First-principles data

When Zr2AuGa2 (P4/mbm) is calculated with DFT (r2SCAN), the electric field gradient (EFG) V_zz at zirconium nuclei is -7.66 ×10²¹ V/m², the Zr-site field-gradient asymmetry parameter is 0.01, the absolute value of the nuclear quadrupole coupling constant of zirconium is 32.6 MHz, the highest nuclear quadrupole resonance frequency of zirconium is 9.78 MHz, the electric field gradient (EFG) V_zz at gallium nuclei is -6.18 ×10²¹ V/m² and the Ga-site field-gradient asymmetry parameter is 0.15.

When AgPd2S4 (Fd-3m) is calculated with DFT (r2SCAN), the electric field gradient (EFG) V_zz at silver nuclei is 0.00 ×10²¹ V/m², the electric field gradient (EFG) V_zz at sulfur nuclei is -1.53 ×10²¹ V/m², the S-site field-gradient asymmetry parameter is 0.00, the absolute value of the nuclear quadrupole coupling constant of sulfur is 2.57 MHz and the highest nuclear quadrupole resonance frequency of sulfur is 1.29 MHz.

We ran DFT (r2SCAN) on BaSr2Ag (Cmcm) and found that its electric field gradient (EFG) V_zz at barium nuclei is -5.36 ×10²¹ V/m², its Ba-site field-gradient asymmetry parameter is 0.48, its absolute value of the nuclear quadrupole coupling constant of barium is 30.6 MHz, its highest nuclear quadrupole resonance frequency of barium is 15.9 MHz, its electric field gradient (EFG) V_zz at strontium nuclei is 1.05 ×10²¹ V/m² and its Sr-site field-gradient asymmetry parameter is 0.40.

When Sr2Zn4SnGe3 (P-4m2) is calculated with DFT (r2SCAN), the electric field gradient (EFG) V_zz at strontium nuclei is 2.41 ×10²¹ V/m², the Sr-site field-gradient asymmetry parameter is 0.12, the absolute value of the nuclear quadrupole coupling constant of strontium is 17.8 MHz, the highest nuclear quadrupole resonance frequency of strontium is 2.96 MHz, the electric field gradient (EFG) V_zz at tin nuclei is -18.0 ×10²¹ V/m² and the Sn-site field-gradient asymmetry parameter is 0.00.

When RbScP2S7 (C2) is calculated with r²SCAN+rVV10, the electric field gradient (EFG) V_zz at rubidium nuclei is 3.10 ×10²¹ V/m², the Rb-site field-gradient asymmetry parameter is 0.58, the absolute value of the nuclear quadrupole coupling constant of rubidium is 10.0 MHz, the highest nuclear quadrupole resonance frequency of rubidium is 5.28 MHz, the electric field gradient (EFG) V_zz at scandium nuclei is -1.01 ×10²¹ V/m² and the Sc-site field-gradient asymmetry parameter is 0.39.

We ran r²SCAN+U on NiCr3(OH)6Cl2 (R-3m) and found that its electric field gradient (EFG) V_zz at nickel nuclei is -0.60 ×10²¹ V/m², its Ni-site field-gradient asymmetry parameter is 0.00, its absolute value of the nuclear quadrupole coupling constant of nickel is 2.34 MHz, its highest nuclear quadrupole resonance frequency of nickel is 1.17 MHz, its electric field gradient (EFG) V_zz at chromium nuclei is 1.72 ×10²¹ V/m² and its Cr-site field-gradient asymmetry parameter is 0.25.

When Mg3Co2Ga (Fd-3m) is calculated with DFT (r2SCAN), the electric field gradient (EFG) V_zz at magnesium nuclei is -1.41 ×10²¹ V/m², the Mg-site field-gradient asymmetry parameter is 0.62, the absolute value of the nuclear quadrupole coupling constant of magnesium is 6.80 MHz, the highest nuclear quadrupole resonance frequency of magnesium is 1.92 MHz, the electric field gradient (EFG) V_zz at cobalt nuclei is -2.57 ×10²¹ V/m² and the Co-site field-gradient asymmetry parameter is 0.00.

When Sr2Co5B4 (Fmmm) is calculated with DFT (r2SCAN), the electric field gradient (EFG) V_zz at strontium nuclei is 11.2 ×10²¹ V/m², the Sr-site field-gradient asymmetry parameter is 0.99, the absolute value of the nuclear quadrupole coupling constant of strontium is 82.9 MHz, the highest nuclear quadrupole resonance frequency of strontium is 12.7 MHz, the electric field gradient (EFG) V_zz at boron nuclei is 0.51 ×10²¹ V/m² and the B-site field-gradient asymmetry parameter is 0.03.

We ran DFT (r2SCAN) on K2PtNpO6 (I4/mmm) and found that its electric field gradient (EFG) V_zz at potassium nuclei is -0.02 ×10²¹ V/m².

We ran r²SCAN+rVV10 on CH7N9 (P21/c) and found that its electric field gradient (EFG) V_zz at carbon nuclei is 2.58 ×10²¹ V/m² and its C-site field-gradient asymmetry parameter is 0.12.

We ran r²SCAN+U on Ra2ScPuO6 (Fm-3m) and found that its electric field gradient (EFG) V_zz at radium nuclei is 0.007 ×10²¹ V/m², its Ra-site field-gradient asymmetry parameter is 0.00, its electric field gradient (EFG) V_zz at scandium nuclei is 0.00 ×10²¹ V/m², its electric field gradient (EFG) V_zz at oxygen nuclei is 2.35 ×10²¹ V/m², its O-site field-gradient asymmetry parameter is 0.00 and its absolute value of the nuclear quadrupole coupling constant of oxygen is 1.45 MHz.

We ran r²SCAN+rVV10 on Ag5Sn2Te7 (C2) and found that its electric field gradient (EFG) V_zz at tin nuclei is 7.67 ×10²¹ V/m² and its Sn-site field-gradient asymmetry parameter is 0.10.

When double perovskite Ba2MgWO6 (Fm-3m) is calculated with DFT (r2SCAN), the electric field gradient (EFG) V_zz at barium nuclei is 0.00 ×10²¹ V/m², the electric field gradient (EFG) V_zz at magnesium nuclei is 0.00 ×10²¹ V/m², the electric field gradient (EFG) V_zz at tungsten nuclei is 0.00 ×10²¹ V/m², the electric field gradient (EFG) V_zz at oxygen nuclei is 1.52 ×10²¹ V/m², the O-site field-gradient asymmetry parameter is 0.00 and the absolute value of the nuclear quadrupole coupling constant of oxygen is 0.943 MHz.

When FrScCr2O8 (P-3) is calculated with r²SCAN+U, the electric field gradient (EFG) V_zz at chromium nuclei is -0.097 ×10²¹ V/m², the Cr-site field-gradient asymmetry parameter is 0.00, the absolute value of the nuclear quadrupole coupling constant of chromium is 0.352 MHz and the highest nuclear quadrupole resonance frequency of chromium is 0.176 MHz.

When Rb2AgNbO4 (I-4) is calculated with DFT (r2SCAN), the electric field gradient (EFG) V_zz at oxygen nuclei is 2.27 ×10²¹ V/m², the O-site field-gradient asymmetry parameter is 0.50, the absolute value of the nuclear quadrupole coupling constant of oxygen is 1.40 MHz and the highest nuclear quadrupole resonance frequency of oxygen is 0.403 MHz.

When Bi2MoO6 (I-42m) is calculated with DFT (r2SCAN), the electric field gradient (EFG) V_zz at bismuth nuclei is -8.42 ×10²¹ V/m², the Bi-site field-gradient asymmetry parameter is 0.54, the absolute value of the nuclear quadrupole coupling constant of bismuth is 86.0 MHz, the highest nuclear quadrupole resonance frequency of bismuth is 14.0 MHz, the electric field gradient (EFG) V_zz at molybdenum nuclei is -6.10 ×10²¹ V/m² and the Mo-site field-gradient asymmetry parameter is 0.00.

When LaNiCuGaSn (P4/nmm) is calculated with DFT (r2SCAN), the electric field gradient (EFG) V_zz at lanthanum nuclei is 3.02 ×10²¹ V/m², the La-site field-gradient asymmetry parameter is 0.00, the absolute value of the nuclear quadrupole coupling constant of lanthanum is 15.0 MHz, the highest nuclear quadrupole resonance frequency of lanthanum is 3.22 MHz, the electric field gradient (EFG) V_zz at nickel nuclei is -1.40 ×10²¹ V/m² and the Ni-site field-gradient asymmetry parameter is 0.00.

When BaNi5InP2 (P4/mmm) is calculated with DFT (r2SCAN), the electric field gradient (EFG) V_zz at barium nuclei is -11.3 ×10²¹ V/m², the Ba-site field-gradient asymmetry parameter is 0.00, the absolute value of the nuclear quadrupole coupling constant of barium is 64.7 MHz, the highest nuclear quadrupole resonance frequency of barium is 32.3 MHz, the electric field gradient (EFG) V_zz at indium nuclei is -0.23 ×10²¹ V/m² and the In-site field-gradient asymmetry parameter is 0.00.

When BaAuIn4 (Cmcm) is calculated with DFT (r2SCAN), the electric field gradient (EFG) V_zz at barium nuclei is 5.75 ×10²¹ V/m², the Ba-site field-gradient asymmetry parameter is 0.25, the absolute value of the nuclear quadrupole coupling constant of barium is 32.8 MHz and the highest nuclear quadrupole resonance frequency of barium is 16.6 MHz.

When FeNiAl2 (P4/mmm) is calculated with DFT (r2SCAN), the electric field gradient (EFG) V_zz at aluminum nuclei is 0.25 ×10²¹ V/m², the Al-site field-gradient asymmetry parameter is 0.00, the absolute value of the nuclear quadrupole coupling constant of aluminum is 0.893 MHz and the highest nuclear quadrupole resonance frequency of aluminum is 0.268 MHz.

When LiBaScBr6 (P-31c) is calculated with r²SCAN+rVV10, the electric field gradient (EFG) V_zz at lithium nuclei is 0.00 ×10²¹ V/m², the electric field gradient (EFG) V_zz at barium nuclei is -1.90 ×10²¹ V/m², the Ba-site field-gradient asymmetry parameter is 0.00, the absolute value of the nuclear quadrupole coupling constant of barium is 10.9 MHz, the highest nuclear quadrupole resonance frequency of barium is 5.43 MHz and the electric field gradient (EFG) V_zz at scandium nuclei is -0.21 ×10²¹ V/m².

We ran r²SCAN+rVV10 on Rb2CaPaTe4 (P2/m) and found that its electric field gradient (EFG) V_zz at calcium nuclei is 0.58 ×10²¹ V/m², its Ca-site field-gradient asymmetry parameter is 0.10, its absolute value of the nuclear quadrupole coupling constant of calcium is 0.574 MHz and its highest nuclear quadrupole resonance frequency of calcium is 0.123 MHz.

We ran DFT (r2SCAN) on ScHf2ZrAs4 (P2/m) and found that its electric field gradient (EFG) V_zz at scandium nuclei is -0.24 ×10²¹ V/m², its Sc-site field-gradient asymmetry parameter is 0.30, its absolute value of the nuclear quadrupole coupling constant of scandium is 1.28 MHz, its highest nuclear quadrupole resonance frequency of scandium is 0.271 MHz, its electric field gradient (EFG) V_zz at zirconium nuclei is -0.97 ×10²¹ V/m² and its Zr-site field-gradient asymmetry parameter is 0.78.

We ran DFT (r2SCAN) on YHfRu2 (P4/mmm) and found that its electric field gradient (EFG) V_zz at yttrium nuclei is -3.24 ×10²¹ V/m², its Y-site field-gradient asymmetry parameter is 0.00, its electric field gradient (EFG) V_zz at hafnium nuclei is 5.38 ×10²¹ V/m², its Hf-site field-gradient asymmetry parameter is 0.00, its absolute value of the nuclear quadrupole coupling constant of hafnium is 438 MHz and its highest nuclear quadrupole resonance frequency of hafnium is 93.9 MHz.